Calculated properties

With hybrid DFT (HSE06), we obtain for indium monoxide (space group No. 139) ((001)-plane biaxial strain: +2%) a calculated lowest direct bandgap of 1.301 eV.
Calculations on MnSeTe (space group No. 156) with PBEsol+DMFT yield a maximum dynamically screened moment of a d shell in the paramagnetic state of 3.269 Bohr magnetons and a max. instantaneous d moment of 3.484 Bohr magnetons.